amorphous In-Ga oxide (In:Ga = 2:1), hydroxyl's H at interstitial H (charge -1; with two electrons trapped on metals); LAK on r²SCAN geometries (remark: such values missed their lab check, which had only other elements; a learned potential made the glass; some sites may ionize in a larger cell; some sites aren't minima in HSE06; some sites include a lasting rearrangement of the glass; most sites are probably less stable than at charge +1); mean magnitude of the ²H quadrupolar coupling constant C_Q over 8 sites 0.213 MHz; smallest ²H NMR quadrupolar coupling magnitude C_Q in a set of 8 sites 0.151 MHz; highest absolute value of C_Q(²H) across 8 sites 0.297 MHz; SD (1σ) of abs(C_Q) for ²H over 8 sites 0.057 MHz
a-In–Ga–Zn–O with cation ratio In:Ga:Zn = 1:2:1, hydroxyl's H at an O vacancy holding two H (charge +2); LAK on r²SCAN geometries (remark: such values missed their lab check, which had only other elements; a learned potential made the glass; some sites include a lasting rearrangement of the glass); mean magnitude of the ²H quadrupolar coupling constant C_Q over 4 sites 0.228 MHz; smallest ²H NMR quadrupolar coupling magnitude C_Q in a set of 4 sites 0.132 MHz; highest absolute value of C_Q(²H) across 4 sites 0.307 MHz; SD (1σ) of abs(C_Q) for ²H over 4 sites 0.082 MHz
low-density amorphous InGaZnO4 (5.24 g/cm³), hydroxyl's H at interstitial H (charge -1; with two electrons trapped on metals); r2SCAN (remark: such values missed their lab check, which had only other elements; a learned potential made the glass; some sites may ionize in a larger cell; some sites aren't minima in HSE06; most sites include a lasting rearrangement of the glass; most sites are probably less stable than at charge +1); mean magnitude of the ²H quadrupolar coupling constant C_Q over 32 sites 0.263 MHz; smallest ²H NMR quadrupolar coupling magnitude C_Q in a set of 32 sites 0.168 MHz; highest absolute value of C_Q(²H) across 32 sites 0.317 MHz; SD (1σ) of abs(C_Q) for ²H over 32 sites 0.041 MHz; unsigned quadrupolar coupling C_Q of the ²H nucleus, average of the 3 sites where its oxygen atom has bonds to 1 Ga and 1 Zn 0.269 MHz; unsigned quadrupolar coupling C_Q of the ²H nucleus, average of the 6 sites where its oxygen atom has bonds to 2 In and 1 Zn 0.289 MHz
a-In–Ga–Zn–O with cation ratio In:Ga:Zn = 2:3:1, hydroxyl's H at interstitial H (charge +1); HSE06 on r²SCAN geometries (remark: such values missed their lab check, which had only other elements; a learned potential made the glass; some sites include a lasting rearrangement of the glass); mean magnitude of the ²H quadrupolar coupling constant C_Q over 8 sites 0.250 MHz; smallest ²H NMR quadrupolar coupling magnitude C_Q in a set of 8 sites 0.193 MHz; highest absolute value of C_Q(²H) across 8 sites 0.280 MHz; SD (1σ) of abs(C_Q) for ²H over 8 sites 0.029 MHz
a-In–Ga–Zn–O with cation ratio In:Ga:Zn = 3:2:1, H on metal at an O vacancy holding one H (charge -1; with two electrons trapped on metals); HSE06 on r²SCAN geometries (remark: such values missed their lab check, which had only other elements; a learned potential made the glass; most sites may ionize in a larger cell; some sites include a lasting rearrangement of the glass; most sites are probably less stable than at charge +1); mean magnitude of the ²H quadrupolar coupling constant C_Q over 6 sites 0.060 MHz; smallest ²H NMR quadrupolar coupling magnitude C_Q in a set of 6 sites 0.024 MHz; highest absolute value of C_Q(²H) across 6 sites 0.089 MHz; SD (1σ) of abs(C_Q) for ²H over 6 sites 0.021 MHz
a-In–Ga–Zn–O with cation ratio In:Ga:Zn = 3:1:2, H on metal at an O vacancy holding two H (charge +2); HSE06 on r²SCAN geometries (remark: such values missed their lab check, which had only other elements; a learned potential made the glass; some sites include a lasting rearrangement of the glass); mean magnitude of the ²H quadrupolar coupling constant C_Q over 5 sites 0.056 MHz; smallest ²H NMR quadrupolar coupling magnitude C_Q in a set of 5 sites 0.045 MHz; highest absolute value of C_Q(²H) across 5 sites 0.070 MHz; SD (1σ) of abs(C_Q) for ²H over 5 sites 0.011 MHz
a-In–Ga–Zn–O with cation ratio In:Ga:Zn = 5:1:6, hydroxyl's H at interstitial H (charge -1; with two electrons trapped on metals); r2SCAN (remark: such values missed their lab check, which had only other elements; a learned potential made the glass; most sites may ionize in a larger cell; some sites aren't minima in HSE06; most sites include a lasting rearrangement of the glass; most sites are probably less stable than at charge +1); unsigned quadrupolar coupling C_Q of the ²H nucleus, average of the 4 sites where its oxygen atom has bonds to 1 In and 2 Zn 0.240 MHz
a-In–Ga–Zn–O with cation ratio In:Ga:Zn = 2:1:2, hydroxyl's H at an O vacancy holding two H (charge +2); r2SCAN (remark: such values missed their lab check, which had only other elements; a learned potential made the glass; some sites aren't minima in HSE06); mean magnitude of the ²H quadrupolar coupling constant C_Q over 4 sites 0.196 MHz; smallest ²H NMR quadrupolar coupling magnitude C_Q in a set of 4 sites 0.153 MHz; highest absolute value of C_Q(²H) across 4 sites 0.235 MHz; SD (1σ) of abs(C_Q) for ²H over 4 sites 0.036 MHz